Calculated properties

free-standing (101) slab of tetragonal (P42/nmc) HfO2 with 5 cation layers, indexed with a = 3.6 Å, b = 3.6 Å, c = 5.2 Å, clean slab biaxially strained by +1.5%; r²SCAN+rVV10 (remark: not checked against measurements); bulk energy difference ΔE (equally strained parent crystal minus unstrained monoclinic P21/c) 138.1 meV per cation
free-standing (001) slab of tetragonal (P42/nmc) Hf0.5Zr0.5O2 with 6 cation layers, indexed on a 3.6 × 3.6 × 5.2 Å cell, Hf and Zr in alternate planes, at +1.5% biaxial strain, bare, held to its symmetry; r²SCAN+rVV10 (remark: not checked against measurements); bulk energy difference ΔE (equally strained parent crystal minus unstrained monoclinic P21/c) 122.5 meV per cation